With PBEsol on HSE06 geometries, we obtain for vanadium (V, which isn't a vacancy) on Hf's site in monoclinic HfO2 (P21/c) (charge 0, spin 1/2, about C1 symmetry, nucleus: O with 1 V at 2.08 Å and 3 Hf at 2.15 to 2.25 Å, 2.08 Å from the atom with the most spin) a ¹⁷O A_iso of 2.66 MHz, a ¹⁷O anisotropic HFCC A_aniso (A∥ = A_iso + 2A_aniso) of 1.86 MHz, a ¹⁷O nuclear quadrupole coupling e²Qq/h of -1.79 MHz and a Voronoi spin population of the atom of -0.001 electrons.